First-principles data

Rh4Zn3Sn (P4/mmm); the Boltzmann equation for a metal (on r2SCAN's electron-phonon coupling, with PBEsol's spin-orbit correction); electron λ_mfp (300 K, r2SCAN, any SOC correction applied) 33.8 nm; resistivity due to electron-phonon scattering at 300 K 4.06 μΩ·cm; r2SCAN resistivity of a square wire of width 8 nm at 300 K, including any spin-orbit correction 19.5 μΩ·cm; r2SCAN Drude scattering time τ of electrons at 300 K, including any SOC correction 39.2 fs; maximum-to-minimum directional resistivity ratio from r2SCAN with any spin-orbit coupling correction 1.02; phonon-limited resistivity at 300 K along the most conductive direction (r2SCAN, with any spin-orbit correction) 4.03 μΩ·cm
BaZn2Sn2 (P4/nmm); the Boltzmann equation for a metal (on r2SCAN's electron-phonon coupling, with PBEsol's spin-orbit correction); electron λ_mfp (300 K, r2SCAN, any SOC correction applied) 10.1 nm; ρph(300 K) from r2SCAN with any SOC correction 24.21 μΩ·cm; r2SCAN resistivity of a square wire of width 8 nm at 300 K, including any spin-orbit correction 40.6 μΩ·cm; r2SCAN Drude scattering time τ of electrons at 300 K, including any SOC correction 10.1 fs; ratio of the resistivity along the least conductive direction to that along the most conductive 9.80; lowest principal resistivity ρ_min at 300 K (phonon scattering only) 16.96 μΩ·cm
Hf4Al3 (P6/mmm); the Boltzmann equation for a metal (on r2SCAN's electron-phonon coupling, with PBEsol's spin-orbit correction); electron λ_mfp (300 K, r2SCAN, any SOC correction applied) 11.8 nm; ρph(300 K) from r2SCAN with any SOC correction 22.06 μΩ·cm; r2SCAN resistivity of a square wire of width 8 nm at 300 K, including any spin-orbit correction 18.3 μΩ·cm; r2SCAN Drude scattering time τ of electrons at 300 K, including any SOC correction 19.3 fs; ratio of the resistivity along the least conductive direction to that along the most conductive 2.71; lowest principal resistivity ρ_min at 300 K (phonon scattering only) 12.79 μΩ·cm
Pd2InAl (P4/mmm); phonons alone in r2SCAN, at 300 K; electron λ_mfp (300 K, r2SCAN, any SOC correction applied) 12.5 nm; ρph(300 K) from r2SCAN with any SOC correction 8.56 μΩ·cm
V5SiC2 (Immm); phonons alone in r2SCAN, at 300 K; electron λ_mfp (300 K, r2SCAN, any SOC correction applied) 4.2 nm; resistivity due to electron-phonon scattering at 300 K 31.82 μΩ·cm
Er2CuS (Cmcm); phonons alone in r2SCAN, at 300 K; electron λ_mfp (300 K, r2SCAN, any SOC correction applied) 6.2 nm; resistivity due to electron-phonon scattering at 300 K 33.98 μΩ·cm
LiPt7 (Fm-3m); the Boltzmann equation for a metal (on r2SCAN's electron-phonon coupling, with PBEsol's spin-orbit correction); electron λ_mfp (300 K, r2SCAN, any SOC correction applied) 5.0 nm; resistivity due to electron-phonon scattering at 300 K 15.67 μΩ·cm; r2SCAN resistivity of a square wire of width 8 nm at 300 K, including any spin-orbit correction 24.4 μΩ·cm; r2SCAN Drude scattering time τ of electrons at 300 K, including any SOC correction 9.2 fs; maximum-to-minimum directional resistivity ratio from r2SCAN with any spin-orbit coupling correction 1.00; phonon-limited resistivity at 300 K along the most conductive direction (r2SCAN, with any spin-orbit correction) 15.67 μΩ·cm
Hf2ZrGaC (Cmcm); the Boltzmann equation for a metal (on r2SCAN's electron-phonon coupling, with PBEsol's spin-orbit correction); electron λ_mfp (300 K, r2SCAN, any SOC correction applied) 4.7 nm; resistivity due to electron-phonon scattering at 300 K 31.01 μΩ·cm; r2SCAN resistivity of a square wire of width 8 nm at 300 K, including any spin-orbit correction 21.0 μΩ·cm; r2SCAN Drude scattering time τ of electrons at 300 K, including any SOC correction 9.6 fs; maximum-to-minimum directional resistivity ratio from r2SCAN with any spin-orbit coupling correction 3.70; phonon-limited resistivity at 300 K along the most conductive direction (r2SCAN, with any spin-orbit correction) 16.12 μΩ·cm
TlSn4Se8 (R-3m); the Boltzmann equation for a metal (on r2SCAN's electron-phonon coupling, with PBEsol's spin-orbit correction); electron λ_mfp (300 K, r2SCAN, any SOC correction applied) 2.9 nm; ρph(300 K) from r2SCAN with any SOC correction 189.27 μΩ·cm; r2SCAN resistivity of a square wire of width 8 nm at 300 K, including any spin-orbit correction 163.9 μΩ·cm; τ_Drude(300 K) 5.54 fs; maximum-to-minimum directional resistivity ratio from r2SCAN with any spin-orbit coupling correction 7.37; phonon-limited resistivity at 300 K along the most conductive direction (r2SCAN, with any spin-orbit correction) 134.74 μΩ·cm
Hf2NbC3 (P-3m1); the Boltzmann equation for a metal (on r2SCAN's electron-phonon coupling, with PBEsol's spin-orbit correction); electron λ_mfp (300 K, r2SCAN, any SOC correction applied) 5.4 nm; resistivity due to electron-phonon scattering at 300 K 27.78 μΩ·cm; r2SCAN resistivity of a square wire of width 8 nm at 300 K, including any spin-orbit correction 47.6 μΩ·cm; r2SCAN Drude scattering time τ of electrons at 300 K, including any SOC correction 7.7 fs; maximum-to-minimum directional resistivity ratio from r2SCAN with any spin-orbit coupling correction 1.05; phonon-limited resistivity at 300 K along the most conductive direction (r2SCAN, with any spin-orbit correction) 26.93 μΩ·cm
HfTiC2 (R-3m); the Boltzmann equation for a metal (on r2SCAN's electron-phonon coupling, with PBEsol's spin-orbit correction); electron λ_mfp (300 K, r2SCAN, any SOC correction applied) 20.7 nm; resistivity due to electron-phonon scattering at 300 K 14.86 μΩ·cm; r2SCAN resistivity of a square wire of width 8 nm at 300 K, including any spin-orbit correction 49.4 μΩ·cm; r2SCAN Drude scattering time τ of electrons at 300 K, including any SOC correction 25.1 fs; maximum-to-minimum directional resistivity ratio from r2SCAN with any spin-orbit coupling correction 1.07; phonon-limited resistivity at 300 K along the most conductive direction (r2SCAN, with any spin-orbit correction) 14.24 μΩ·cm
ThNbSi3 (P63/mmc); the Boltzmann equation for a metal (on r2SCAN's electron-phonon coupling, with PBEsol's spin-orbit correction); electron λ_mfp (300 K, r2SCAN, any SOC correction applied) 9.4 nm; resistivity due to electron-phonon scattering at 300 K 30.27 μΩ·cm; r2SCAN resistivity of a square wire of width 8 nm at 300 K, including any spin-orbit correction 31.5 μΩ·cm; r2SCAN Drude scattering time τ of electrons at 300 K, including any SOC correction 16.7 fs; maximum-to-minimum directional resistivity ratio from r2SCAN with any spin-orbit coupling correction 1.96; phonon-limited resistivity at 300 K along the most conductive direction (r2SCAN, with any spin-orbit correction) 20.41 μΩ·cm
ScNb3C4 (Cmmm); phonons alone in r2SCAN, at 300 K; electron λ_mfp (300 K, r2SCAN, any SOC correction applied) 4.6 nm; resistivity due to electron-phonon scattering at 300 K 28.23 μΩ·cm
TiNbRe2 (Fm-3m); the Boltzmann equation for a metal (on r2SCAN's electron-phonon coupling, with PBEsol's spin-orbit correction); electron λ_mfp (300 K, r2SCAN, any SOC correction applied) 15.5 nm; ρph(300 K) from r2SCAN with any SOC correction 6.70 μΩ·cm; r2SCAN resistivity of a square wire of width 8 nm at 300 K, including any spin-orbit correction 20.3 μΩ·cm; r2SCAN Drude scattering time τ of electrons at 300 K, including any SOC correction 19.2 fs; maximum-to-minimum directional resistivity ratio from r2SCAN with any spin-orbit coupling correction 1.00; phonon-limited resistivity at 300 K along the most conductive direction (r2SCAN, with any spin-orbit correction) 6.70 μΩ·cm
Hf4CN3 (R-3m); the Boltzmann equation for a metal (on r2SCAN's electron-phonon coupling, with PBEsol's spin-orbit correction); electron λ_mfp (300 K, r2SCAN, any SOC correction applied) 6.0 nm; ρph(300 K) from r2SCAN with any SOC correction 16.43 μΩ·cm; r2SCAN resistivity of a square wire of width 8 nm at 300 K, including any spin-orbit correction 25.4 μΩ·cm; r2SCAN Drude scattering time τ of electrons at 300 K, including any SOC correction 5.5 fs; ratio of the resistivity along the least conductive direction to that along the most conductive 1.30; lowest principal resistivity ρ_min at 300 K (phonon scattering only) 15.16 μΩ·cm
HfZrC2 (P4/mmm); the Boltzmann equation for a metal (on r2SCAN's electron-phonon coupling, with PBEsol's spin-orbit correction); electron λ_mfp (300 K, r2SCAN, any SOC correction applied) 23.6 nm; resistivity due to electron-phonon scattering at 300 K 16.90 μΩ·cm; r2SCAN resistivity of a square wire of width 8 nm at 300 K, including any spin-orbit correction 44.0 μΩ·cm; r2SCAN Drude scattering time τ of electrons at 300 K, including any SOC correction 28.8 fs; maximum-to-minimum directional resistivity ratio from r2SCAN with any spin-orbit coupling correction 1.05; phonon-limited resistivity at 300 K along the most conductive direction (r2SCAN, with any spin-orbit correction) 16.32 μΩ·cm
ThTl3 (Pm-3m); the Boltzmann equation for a metal (on r2SCAN's electron-phonon coupling, with PBEsol's spin-orbit correction); electron λ_mfp (300 K, r2SCAN, any SOC correction applied) 5.7 nm; ρph(300 K) from r2SCAN with any SOC correction 23.44 μΩ·cm; r2SCAN resistivity of a square wire of width 8 nm at 300 K, including any spin-orbit correction 37.8 μΩ·cm; τ_Drude(300 K) 6.36 fs; maximum-to-minimum directional resistivity ratio from r2SCAN with any spin-orbit coupling correction 1.00; phonon-limited resistivity at 300 K along the most conductive direction (r2SCAN, with any spin-orbit correction) 23.44 μΩ·cm
Sc5Se6 (C2/m); phonons alone in r2SCAN, at 300 K; electron λ_mfp (300 K, r2SCAN, any SOC correction applied) 4.9 nm; resistivity due to electron-phonon scattering at 300 K 36.50 μΩ·cm
BaNi2Ge (Pmmn); phonons alone in r2SCAN, at 300 K; electron λ_mfp (300 K, r2SCAN, any SOC correction applied) 10.6 nm; resistivity due to electron-phonon scattering at 300 K 19.66 μΩ·cm
OsSi (Pm-3m); the Boltzmann equation for a metal (on r2SCAN's electron-phonon coupling, with PBEsol's spin-orbit correction); electron λ_mfp (300 K, r2SCAN, any SOC correction applied) 37.8 nm; resistivity due to electron-phonon scattering at 300 K 6.96 μΩ·cm; r2SCAN Drude scattering time τ of electrons at 300 K, including any SOC correction 31.2 fs; maximum-to-minimum directional resistivity ratio from r2SCAN with any spin-orbit coupling correction 1.00; phonon-limited resistivity at 300 K along the most conductive direction (r2SCAN, with any spin-orbit correction) 6.96 μΩ·cm
Sc2TaC2 (C2/c); the Boltzmann equation for a metal (on r2SCAN's electron-phonon coupling, with PBEsol's spin-orbit correction); electron λ_mfp (300 K, r2SCAN, any SOC correction applied) 9.2 nm; ρph(300 K) from r2SCAN with any SOC correction 28.61 μΩ·cm; r2SCAN resistivity of a square wire of width 8 nm at 300 K, including any spin-orbit correction 53.3 μΩ·cm; r2SCAN Drude scattering time τ of electrons at 300 K, including any SOC correction 23.1 fs; ratio of the resistivity along the least conductive direction to that along the most conductive 2.38; lowest principal resistivity ρ_min at 300 K (phonon scattering only) 19.31 μΩ·cm
ScTe4 (P4/mcc); the Boltzmann equation for a metal (on r2SCAN's electron-phonon coupling, with PBEsol's spin-orbit correction); electron λ_mfp (300 K, r2SCAN, any SOC correction applied) 3.6 nm; ρph(300 K) from r2SCAN with any SOC correction 93.05 μΩ·cm; r2SCAN resistivity of a square wire of width 8 nm at 300 K, including any spin-orbit correction 84.4 μΩ·cm; r2SCAN Drude scattering time τ of electrons at 300 K, including any SOC correction 6.4 fs; ratio of the resistivity along the least conductive direction to that along the most conductive 24.89; lowest principal resistivity ρ_min at 300 K (phonon scattering only) 63.28 μΩ·cm
C49 titanium disilicide; phonons alone in r2SCAN, at 300 K; electron λ_mfp (300 K, r2SCAN, any SOC correction applied) 13.9 nm; resistivity due to electron-phonon scattering at 300 K 17.19 μΩ·cm [measured: resistivity 75 μΩ cm (C49, approximate)]
ZrGe (Pnma); phonons alone in r2SCAN, at 300 K; electron λ_mfp (300 K, r2SCAN, any SOC correction applied) 17.0 nm; resistivity due to electron-phonon scattering at 300 K 27.09 μΩ·cm [measured: resistivity 61.8 μΩ cm (298 K)]
Fe2Si3 (P-3m1); phonons alone in r2SCAN, at 300 K; electron λ_mfp (300 K, r2SCAN, any SOC correction applied) 5.4 nm; ρph(300 K) from r2SCAN with any SOC correction 18.99 μΩ·cm
Y2ZrN3 (P-3m1); phonons alone in r2SCAN, at 300 K; electron λ_mfp (300 K, r2SCAN, any SOC correction applied) 8.9 nm; resistivity due to electron-phonon scattering at 300 K 21.14 μΩ·cm
Th2C2As (C2/c); the Boltzmann equation for a metal (on r2SCAN's electron-phonon coupling, with PBEsol's spin-orbit correction); electron λ_mfp (300 K, r2SCAN, any SOC correction applied) 7.6 nm; ρph(300 K) from r2SCAN with any SOC correction 53.66 μΩ·cm; r2SCAN resistivity of a square wire of width 8 nm at 300 K, including any spin-orbit correction 38.6 μΩ·cm; r2SCAN Drude scattering time τ of electrons at 300 K, including any SOC correction 10.9 fs; maximum-to-minimum directional resistivity ratio from r2SCAN with any spin-orbit coupling correction 15.88; phonon-limited resistivity at 300 K along the most conductive direction (r2SCAN, with any spin-orbit correction) 24.71 μΩ·cm
BiIn3Te2 (I4/mmm); the Boltzmann equation for a metal (on r2SCAN's electron-phonon coupling, with PBEsol's spin-orbit correction); electron λ_mfp (300 K, r2SCAN, any SOC correction applied) 6.7 nm; ρph(300 K) from r2SCAN with any SOC correction 29.90 μΩ·cm; r2SCAN resistivity of a square wire of width 8 nm at 300 K, including any spin-orbit correction 41.3 μΩ·cm; r2SCAN Drude scattering time τ of electrons at 300 K, including any SOC correction 5.9 fs; maximum-to-minimum directional resistivity ratio from r2SCAN with any spin-orbit coupling correction 1.78; phonon-limited resistivity at 300 K along the most conductive direction (r2SCAN, with any spin-orbit correction) 25.52 μΩ·cm
Ti8N5 (P-4m2); phonons alone in r2SCAN, at 300 K; electron λ_mfp (300 K, r2SCAN, any SOC correction applied) 4.2 nm; ρph(300 K) from r2SCAN with any SOC correction 56.71 μΩ·cm
Sc5Al2O2 (Imma); phonons alone in r2SCAN, at 300 K; electron λ_mfp (300 K, r2SCAN, any SOC correction applied) 3.4 nm; ρph(300 K) from r2SCAN with any SOC correction 114.79 μΩ·cm
hcp zinc (P63/mmc); phonons alone in r2SCAN, at 300 K; electron λ_mfp (300 K, r2SCAN, any SOC correction applied) 16.8 nm; ρph(300 K) from r2SCAN with any SOC correction 6.09 μΩ·cm
Y4Ir7Ge6 (Im-3m); the Boltzmann equation for a metal (on r2SCAN's electron-phonon coupling, with PBEsol's spin-orbit correction); electron λ_mfp (300 K, r2SCAN, any SOC correction applied) 6.7 nm; resistivity due to electron-phonon scattering at 300 K 50.46 μΩ·cm; r2SCAN resistivity of a square wire of width 8 nm at 300 K, including any spin-orbit correction 77.2 μΩ·cm; r2SCAN Drude scattering time τ of electrons at 300 K, including any SOC correction 16.6 fs; maximum-to-minimum directional resistivity ratio from r2SCAN with any spin-orbit coupling correction 1.00; phonon-limited resistivity at 300 K along the most conductive direction (r2SCAN, with any spin-orbit correction) 50.46 μΩ·cm